Computed values

r2SCAN gives the Ru(0001)/Ru2Al3(110) junction between hcp Ru and Os2Al3-type Ru2Al3 (stack given from the bottom upwards, 15:3 matched surface cells, coherency strain up to 1.8%, azimuthal misorientation 25° between successive crystals' close-packed rows) (remark: an idealized interface) a σ_Bader(Ru, bottom) of -4.5 e/nm² and a net areal Bader charge of the upper Ru2Al3 layer of 4.5 e/nm².
r2SCAN predicts that the hcp Ru(0001) / 4 atomic planes of rock-salt HfN(001) / hcp Ru(0001) junction (listed from the bottom up, matched at 5:3:5 surface cells, strained by up to 2.3%, each crystal's close-packed rows turned from the last one's by 14° then 14°) (remark: an idealized interface) has a σ_Bader(Ru, bottom) of -3.2 e/nm², an electrons lost per unit area by the HfN (Bader analysis, negative if gained) of 6.3 e/nm² and an areal Bader charge density of the top Ru of -3.2 e/nm².
r2SCAN predicts that the Ru(hcp)/Mo(bcc) interface in the (0001)/(110) orientation (layer sequence from the bottom, lattice-matched with 15:14 surface cells, maximum strain of 1.4%, close-packed rows rotated 11° from the crystal below, about 50% of atoms randomly exchanged between the two boundary planes, most stable of 3 small samples) (remark: the mixing is imposed, and needn't be stable) has a σ_Bader(Ru, bottom) of -9.1 e/nm² and an areal Bader charge density of the top Mo of 9.1 e/nm².
r2SCAN predicts that the hcp Ru(0001) / about 10 Å of melt-quenched TaN / fcc Cu(111) junction (the lowest in energy of 3 small samples, listed from the bottom up, matched at 12:13 surface cells, strained by up to 1.4%, each crystal's close-packed rows turned from the last one's by 16°) (remark: a learned potential made the glass) has a σ_Bader(Ru, bottom) of -4.3 e/nm², an electrons lost per unit area by the TaN (Bader analysis, negative if gained) of 5.9 e/nm² and an areal Bader charge density of the top Cu of -1.7 e/nm².